Computed values

Task: estimate the r2SCAN+rVV10 result for a Ta atom (in C8H24N4Ta; bonded to 4 N, and to Co and Si of the surface) of reacted Ta(NMe2)5 (split into C8H24N4Ta (on Co and Si) and C2H6N (on Si)) on CoSi₂(111) without adsorbates, its outer trilayer consisting of one Co plane between two Si planes (0.91 nm⁻² coverage) (remark: other products may be lower).
Answer: d_min(Ta–N) 1.97 Å, distance from Ta to its farthest bonded N neighbor 2.45 Å, distance from adsorbate Ta to the bonded surface Co atom 2.77 Å, distance from adsorbate Ta to the bonded surface Si atom 3.01 Å and height z (z = 0 at the top heavy atom of the adsorbate-free surface) 2.5 Å

Q: What does DFT-HSE06 give for gallium and scandium co-doped monoclinic ZrO₂ (P21/c) on 3.12% and 3.12% of cation sites respectively, with 1.56% of O sites vacant for charge compensation (zero external stress, random alloy modelled by one Zr₃₀GaScO₆₃ SQS) (remark: not checked against measurements)?
A: The ⟨ε∞⟩ is 4.47.

Q: What does r2SCAN on HSE06 geometries give for Mg on Zn's site next to a vacancy of Zn in wurtzite ZnO (space group P63mc) (charge +1, spin 3/2, about Cs symmetry, nucleus: Zn with 4 O at 1.94 to 2.00 Å, 2.0 Å from the atom with the most spin, mean of 2 alike, the lower in isotropic coupling's size of 2 such)?
A: The ⁶⁷Zn quadrupolar coupling constant CQ is 12.9 MHz and the ∫(ρ↑ − ρ↓) dV over the atom's Voronoi cell is 0.013 electrons.

Task: estimate the DFT-r2SCAN result for In2O3 (Ia-3) with Ge on 6.25% of the In sites (1.9×10²¹ cm⁻³) (periodic array of neutral dopants, site beside 6 O, at the undoped r2SCAN lattice, site symmetry -3, no spin-orbit coupling) (remark: not checked against measurements; another form is close in energy, and other methods may prefer it).
Answer: free electrons per dopant 1

Q: What does DFT-r2SCAN give for a Ga atom (bonded to 4 O; 3.70 Å from the defect) at an O vacancy holding two H (charge 0; as two H on metals; the missing O was bonded to 1 Ga and 3 Zn; nearest metals Ga at 1.9 Å, Zn at 2.0 Å, Zn at 2.0 Å, Zn at 2.3 Å and Ga at 3.4 Å) in amorphous indium gallium zinc oxide with an atomic ratio of In:Ga:Zn = 1:3:6 (remark: such values missed their lab check; a learned potential made the glass)?
A: The C_Q (e²qQ/h) of ⁷¹Ga is -15.2 MHz and the asymmetry parameter η of the electric field gradient tensor is 0.86.

Task: estimate the RPBE on r2SCAN geometries result for migration of the cobalt interstitial in titanium disilicide (TiSi₂) (space group Fddd, #70) (lattice parameters a < b < c) (remark: not checked against measurements).
Answer: migration barrier in all three dimensions 1.89 eV and E_sol of Co at the highest saddle point (μ_Co = E_bulk) 2.55 eV

Task: estimate the rev-vdW-DF2//r2SCAN+rVV10 result for the reaction O-H* + Ru(tmm)(CO)3 → O-Ru(CO)3(tmm·H)* (Ru(tmm)(CO)3 = tricarbonyl(trimethylenemethane)ruthenium) at a full inhibitor layer of trimethoxy(propyl)silane (bound by Si(nPr)(OMe)3 + H* → SiC5H13O2* + CH4O; 2.8 per nm²), less one molecule per cell, on amorphous SiO₂ film surface with an areal OH density of 4.1/nm² (simulation cell cross-section 1.45 nm²) (remark: not checked against measurements; one patch of a glass that a learned potential made; the slab has a lower form).
Answer: energy of the adsorbed products relative to the separated reactants -0.14 eV

Task: estimate the PBEsol (partly with r2SCAN force constants) + T-matrix result for Cd on Al's site in wurtzite AlN (space group P63mc) (charge -1) (remark: not checked against measurements; the defect's scattering is probably a little low; a weak resonance can come from the cell's size; from a small supercell, whose images affect the defect strongly).
Answer: phonon frequency at the scattering resonance 3.2 THz

Task: estimate the TASK on r2SCAN geometries result for 3C-SiC (F-43m) with N on 3.12% of the C sites (1.5×10²¹ cm⁻³) (periodic array of neutral dopants, at the undoped r2SCAN lattice, no spin-orbit coupling) (remark: not checked against measurements).
Answer: v_doped/v_undoped (band velocity at the Fermi surface, supercell folding corrected) 1, unfolded-band spectral weight at kF 95 %, fraction of the band's weight on nitrogen at the Fermi surface 2.1 % and Fermi-surface band character from the original atom on the dopant site, before substitution 0.9 %

Task: estimate the transition-state theory on optB88-vdW//r2SCAN+rVV10 result for the reaction Mo(NMe2)4 → Mo(NMe2)3* + NMe2* (Mo(NMe2)4 = tetrakis(dimethylamido)molybdenum) at a full inhibitor layer of butanethiol (bound by BuSH → C4H9S* + ½ H2; 5.9 per nm²) on bare Mo(110) (1.54 nm² cell, gas at 10 Pa) (remark: not checked against measurements; a surface atom is drawn up, over an unknown barrier; from a constrained structure, not a true saddle; the final products' energy is unknown; with estimated vibrations).
Answer: lg(r_net / s⁻¹) per site, competing pathways excluded, T = 150 °C -86.3, lg(r_net / s⁻¹) per site, competing pathways excluded, T = 250 °C -70.8 and lg(r_net / s⁻¹) per site, competing pathways excluded, T = 350 °C -60.3

Q: What does HSE06 on r2SCAN geometries give for Ga-substituted Ge (Fd-3m, dopant site fraction 3.12%, dopant density 1.4×10²¹ cm⁻³) (periodically repeated neutral dopants, lattice constants fixed at the undoped r2SCAN values, no SOC, L-point conduction band edge) (remark: not checked against measurements)?
A: The EV − EF (undoped host with the same number of holes in jellium) is 0.492 eV.

Task: estimate the LAK on r2SCAN geometries result for a Ga atom (bonded to 4 O; 3.53 Å from the defect) at an O vacancy (charge +2; the missing O was bonded to 3 Ga; nearest metals Ga at 2.4 Å, Ga at 2.4 Å, Ga at 3.0 Å, Ga at 3.2 Å and Ga at 3.5 Å) in amorphous Ga2O3 (remark: such values missed their lab check; a learned potential made the glass; includes a lasting rearrangement of the glass).
Answer: C_Q (e²qQ/h) of ⁷¹Ga 14.2 MHz

Task: estimate the DFT-r2SCAN result for an O atom (bonded to 1 In and 3 Zn; 3.37 Å from the defect) at interstitial H (charge -1; as a hydroxyl; nearest metals In at 2.6 Å, In at 2.7 Å, In at 2.7 Å, Zn at 2.8 Å and Ga at 2.9 Å) in amorphous indium gallium zinc oxide with an atomic ratio of In:Ga:Zn = 5:1:6 (remark: such values missed their lab check; a learned potential made the glass; metals trap two of the electrons, and in HSE06 such forms are almost never as stable as charge +1; includes a lasting rearrangement of the glass).
Answer: ¹⁷O QCC (C_Q) -1.49 MHz and asymmetry parameter η of the electric field gradient tensor 0.69

Q: What does r2SCAN+rVV10 give for EtNH2 adsorbed on hydroxylated anatase TiO2(001), with 4.7 terminal OH per nm² (adsorbed as the whole molecule, 0.78 per square nanometre) (remark: the real surface's reconstruction is left out; at best metastable, as a reacted form is lower in r2SCAN+rVV10)?
A: The adsorbate charge state from Bader charge analysis (net charge, electron gain negative) is 0.15 e and the vacuum level shift upon adsorption is -0.61 eV.

Q: What does ωB97M-V//ωB97X-D3(BJ) give for gaseous Rh(OMe) (name: methoxorhodium) (remark: not checked against measurements; a ground state's spin is unsure; spin-contaminated)?
A: The adiabatic EA is 0.95 eV.

Task: estimate the binary-encounter-Bethe (BEB) theory on Hartree-Fock orbitals with an ωB97M-V threshold result for gaseous Fe(CO)4 (name: tetracarbonyliron) (remark: not checked against measurements; Hartree-Fock's electronic state may differ from DFT's; a ground state's spin is unsure).
Answer: electron collisional ionisation rate coefficient in a Maxwellian plasma with kT_e = 2 eV 3.6e-16 m³/s, electron collisional ionisation rate coefficient in a Maxwellian plasma with kT_e = 3 eV 2.1e-15 m³/s, electron collisional ionisation rate coefficient in a Maxwellian plasma with kT_e = 5 eV 1.2e-14 m³/s and electron collisional ionisation rate coefficient in a Maxwellian plasma with kT_e = 10 eV 6.5e-14 m³/s